Simulation summary

Calculations on a Te_{Si}-Fᵢ pair in diamond cubic silicon (Fd3̄m) (charge 0, spin 1/2, about C3v symmetry, nucleus: F with 1 Si at 1.72 Å, part of the defect, 6.02 Å from the atom with the most spin) with DFT-HSE06 (remark: the cell is far too small for this state; sensitive to the k-mesh; in a test radical the isotropic part was over 25% off the all-electron value) yield a principal fluorine-19 hyperfine coupling closest to zero of 24.9 MHz, a principal value of A(¹⁹F) with the second-largest magnitude of 24.9 MHz, a largest-magnitude principal value of the ¹⁹F hyperfine tensor of 29.8 MHz and a core-electron contribution A1c to the ¹⁹F Fermi contact term of -0.35 MHz. With DFT-HSE06, we obtain for a F_{O}-Li_{Ga} pair in β-gallium oxide (C2/m) (charge +1, spin 1, on the Ga site with 4 O at a mean 1.84 Å and the O site with 3 Ga at a mean 1.91 Å, about Cs symmetry, nucleus: F with 1 Li at 1.88 Å and 2 Ga at 2.04 Å, part of the defect, 3.02 Å from the atom with the most spin) (remark: in a test radical the isotropic part was over 25% off the all-electron value) a principal fluorine-19 hyperfine coupling closest to zero of -2.75 MHz, a principal value of A(¹⁹F) with the second-largest magnitude of -5.57 MHz, a largest-magnitude principal value of the ¹⁹F hyperfine tensor of 6.29 MHz and a core-electron contribution A1c to the ¹⁹F Fermi contact term of -1.77 MHz.